otherwise bare GaSb(110), reaction Cl* → Cl(g) (desorption of a radical) at a surface Ga atom, a neighbouring Sb bears nothing, 1.58 nm² cell; r2SCAN+rVV10; initial-state length of the breaking Ga–Cl bond: 2.22 Å
WO<sub>3</sub> (amorphous), reaction W-O + H2S → W-SH + H-O of one molecule with one W-O bond, at one 1.93 Å bond picked as typical, with the attacked W bonded to 6 O, and the leaving O to 2 W at an angle of 109° to the bond; transition-state theory on r2SCAN+rVV10 (remark: not checked against measurements; a learned potential made the glass; its cells are open ones, with large voids; may be several orders of magnitude too high; the search is unsure in glasses with a metal; the attacked bond doesn't fully break; a higher saddle may lie on the way; no tunnelling or back reaction); log10 of the rate constant in s⁻¹ from the pre-reaction complex at 25 °C: -7.6; log₁₀ of the pseudo-first-order rate constant per bond in s⁻¹, in equilibrium with gas at 1 bar and 25 °C: -7.6
amorphous indium-zinc oxide (1:3 In:Zn), hydroxyl's O at interstitial H (charge +1); r2SCAN with half a core hole (remark: such values missed their lab check; a learned potential made the glass; some sites include a lasting rearrangement of the glass); O K-edge XAS center-of-mass shift vs. the same atom with no defect (avg. of 31 sites): 1.40 eV; first-moment (centroid) shift ΔE of the O K-edge absorption versus the same atom in the defect-free host, lowest of 31 sites: 0.96 eV; highest value over 31 sites of the oxygen K-edge X-ray absorption centroid shift, referenced to the same atom without the defect: 1.75 eV; O K-edge XAS centroid shift std. dev. (1σ, 31 sites): 0.25 eV; mean O K-edge XAS centroid shift for the 6 sites bonded to 2 In and 1 Zn, relative to the same atom in the defect-free structure: 1.49 eV; mean O K-edge XAS centroid shift for the 4 sites bonded to 1 In and 1 Zn, relative to the same atom in the defect-free structure: 1.50 eV
SiO<sub>2</sub> layer on the 4H-SiC(11-20) surface, O atom (bonded to 3 Si at 1.67 to 1.79 Å; bonded to the added Si; 1.3 Å into the amorphous SiO2 from the interface) at Si on C's site (charge +2; 0.3 Å into the 4H-SiC from the interface) in a stack; PBEsol ΔSCF on HSE06 geometries (remark: atoms' shifts narrowly missed their lab check; one small model of the interface; includes a wider rearrangement of the stack; atoms move off their sites); ΔE<sub>B</sub>(O 1s) relative to the same atom in the defect-free system: 2.14 eV; initial-state contribution to the O 1s core-level shift relative to the same atom without the defect: 2.01 eV; screening part of the defect-induced O 1s core-level shift (same atom, with vs. without the defect): 0.13 eV